When GaBNP in P-6m2, hexagonal (biaxially strained by -0.5% in the (0001) plane) is calculated with PBE+D3(BJ), the hole mass (harmonic mean over directions) is 0.234 m_e, the energy relative to the unstrained cell is 1.390 meV/atom and the mean in-plane stress, positive in tension is -2.821 GPa.
When SnGeO2 in Cmc2_1, orthorhombic (pressure: 3 GPa) is calculated with rev-vdW-DF2, the hole mass (harmonic mean over directions) is 1.050 m_e.
We ran PBEsol on TiSnSi2O8 in P3, trigonal (pressure: 4 GPa) and found that its hole mass (harmonic mean over directions) is 2.601 m_e.
When TiSi2O6 in C222, orthorhombic (biaxially strained by -1.2% in the (100) plane) is calculated with LDA, the hole mass (harmonic mean over directions) is 2.012 m_e, the energy relative to the unstrained cell is 2.401 meV/atom and the mean in-plane stress, positive in tension is -1.899 GPa.